With PBEsol+SOC, we obtain for tetragonal Br4 Cl2 Mn1 Tl2 (space group #139) a net magnetic moment of 0.33 μB per atom. Calculations on an ultrathin sheet of monoclinic Mn1 Pt1 Se4 (space group #12) (2 monolayers) with PBEsol+SOC (remark: not the ground state) yield a net magnetic moment of 0.48 μB per atom. With r2SCAN meta-GGA, we obtain for orthorhombic O4 Sn1 V1 (space group #65) a net magnetic moment of 0.17 μB per atom. Calculations on the orthorhombic LuFeO$_3$ (100) surface (space group #62) (8.3 Å thin film) with r2SCAN meta-GGA yield a net magnetic moment of 1.00 μB per atom.